compound  case  theory  ⁶⁹Ga nuclear quadrupole coupling eQV_zz/h [MHz]  ∫(ρ↑ − ρ↓) dV over the atom's Voronoi cell [electrons]
GaN (gallium nitride)  complex formed by a substitutional Al impurity at the Ga site and a substitutional Ca impurity at the Ga site, charge +1, spin 1, about C1 symmetry, nucleus: Ga with 4 N at 1.92 to 1.96 Å, 1.96 Å from the atom with the most spin, mean of 2 alike  r²SCAN on HSE06 geometries  16.9  -0.007
monoclinic gallium(III) oxide  complex formed by a substitutional Be impurity at the Ga site and a substitutional Li impurity at the Ga site, charge 0, spin 1/2, on the Ga site with 4 O at a mean 1.84 Å and the Ga site with 4 O at a mean 1.84 Å, about C1 symmetry, nucleus: Ga with 4 O at 1.82 to 1.86 Å, 3.14 Å from the atom with the most spin  DD-PBE0 on HSE06 geometries  19.0  -0.004